DFT results

Crystal  Case  Method  Remark  Result
P at the Rh Σ3 (112)[1-10] symmetric tilt GB (fcc)  1 solute atom per 0.71 nm²  DFT-PBEsol  only its sign in r2SCAN was checked against measurements  Rice-Wang change in the work of separation per solute atom (negative if embrittling) (solute left where the cleavage finds it) -1.14 eV
oxygen at the Σ7 (321)[-111] symmetric tilt grain boundary in fcc copper  1 solute atom per 0.96 nm²  DFT-PBEsol  only its sign in r2SCAN was checked against measurements  Rice-Wang change in the work of separation per solute atom (negative if embrittling) (solute at its most stable site on either fracture surface) -1.24 eV
Ta-doped (10-11)[1-210] symmetric tilt GB in hcp Ru  1 solute atom per 0.66 nm²  DFT-PBEsol  only its sign in r2SCAN was checked against measurements  Rice-Wang change in the work of separation per solute atom (negative if embrittling) (solute at its most stable site on either fracture surface) 0.09 eV
Sn at the Σ13 (431)[-111] symmetric tilt grain boundary in bcc Mo  one solute atom per 1.01 nm²  DFT-r2SCAN  only its sign was checked against measurements  Rice-Wang change in the work of separation per solute atom (negative if embrittling) (solute left where the cleavage finds it) -1.63 eV; change in the work of separation per area (solute left where the cleavage finds it) -0.26 J/m²
F impurity at the Σ5 (310)[001] symmetric tilt grain boundary in face-centered cubic Ir  1 solute atom per 0.94 nm²  DFT-r2SCAN  only its sign was checked against measurements; a lower, rearranged form isn't counted  Rice-Wang change in the work of separation per solute atom (negative if embrittling) (solute at its most stable site on either fracture surface) -3.40 eV; change in the work of separation per area (solute at its most stable site on either fracture surface) -0.58 J/m²